{"formula": "UScCsSe5", "sg": "Cmcm", "case": "neutral Sc self-interstitial, 32-atom simulation cell, with respect to the elemental phases", "xc": "DFT-PBEsol", "formation enthalpy [eV]": -0.6}